First-principles data

A defect pair of substitutional Hf on the Al site and a missing N atom in wurtzite aluminum nitride (P63mc) (charge -1, spin 1/2, about C1 symmetry, nucleus: Al with 4 N at 1.87 to 1.90 Å, 5.28 Å from the atom with the most spin) was studied in HSE06 hybrid DFT (remark: the isotropic part lacks core polarization), where its isotropic ²⁷Al hyperfine coupling a equals 26.9 MHz and its axial ²⁷Al hyperfine coupling b (A∥ = a + 2b) equals 1.93 MHz.
Within DD-PBE0 on HSE06 geometries, a defect pair of substitutional Ga on the Al site and substitutional Y on the Al site in α-alumina (R-3c) (charge +1, spin 1/2, about C1 symmetry, nucleus: Al with 6 O at 1.84 to 1.98 Å, 1.87 Å from the atom with the most spin) (remark: the isotropic part lacks core polarization) is found to have an isotropic ²⁷Al hyperfine coupling a of -21.4 MHz and an axial ²⁷Al hyperfine coupling b (A∥ = a + 2b) of 0.99 MHz.